Computed values

Mg2HfGa5 (100) (I4/mmm), thickness t = 6.0 Å / PET-OMAD-S (machine-learned potential) / γ_surf: 0.95 J m-2
La5Y3Bi4As2Te2 (Cm) / PBEsol / DOS near E_F (about ±0.4 eV): 0.351 states/eV per atom / E_mix (ref. La4Bi2AsTe and Y4Bi2AsTe, both P2/m): 19.37 meV/atom
Y3Ru2Ge4 (C2/m) / PET-MAD-S 1.6 (machine-learned potential) / atomic volume: 19.8 Å^3/atom
Hf3ZrCN2 (11-20) (R3m), thickness t = 4.8 Å / r²SCAN / DOS near E_F (about ±0.2 eV): 0.548 states/eV per atom